Crystal; Symmetry; Case; Theory; Remark; Result
Cd2 Mg1 Se3; C2/m; (110) facet, thickness t = 11.2 Å; mTASK; -; E_vac − E_CBM 2.86 eV
In1 Mg2 N1; R-3m; -; PBEsol; without LO-TO splitting; highest optical phonon frequency at Γ 487 1/cm